HSE06 on r²SCAN+rVV10 geometries predicts that a substrate-free HfO$_2$ film with a thickness of 2 cation layers, cut parallel to the (010) plane of the polar Pca21 crystal (c as the polar axis, unpassivated) (remark: this method missed its lab check; the k-mesh can miss a band edge) has an ionisation energy (from the bulk band edge, mean of both faces) of 8.28 eV.
one-shot HSE06 on r²SCAN+rVV10 orbitals and geometries predicts that an unsupported (112) nanosheet comprising 8 cationic layers of t-ZrO$_2$ (P42/nmc) ((a, b, c) = (3.6, 3.6, 5.2) Å for indexing, 2:1 F-for-O exchange on both faces, 1 O replaced per face per 37 Å² cell) (remark: not checked against measurements; it may have no barrier to the lower form; only metastable; the k-mesh can miss a band edge) has an ionisation energy (mean of both faces) of 9.18 eV, an electron affinity (mean of both faces) of 3.50 eV and a calculated band gap (counting any surface states) of 5.7 eV.
one-shot HSE06 on r²SCAN+rVV10 orbitals and geometries gives a free-standing (101) film of 8 cation layers cut from polar orthorhombic (Pca21) Hf0.5Zr0.5O2 (polar axis c, Hf and Zr in alternate planes, with 2 × (O replaced by 2 F) on each face per 37 Å² cell) (remark: not checked against measurements; it may have no barrier to the lower form; only metastable; the k-mesh can miss a band edge) an ionisation energy (polarization's positive face) of 8.53 eV, an ionisation energy (polarization's negative face) of 10.34 eV, an electron affinity (polarization's positive face) of 3.44 eV, an electron affinity (polarization's negative face) of 5.25 eV and a calculated band gap (counting any surface states) of 5.1 eV.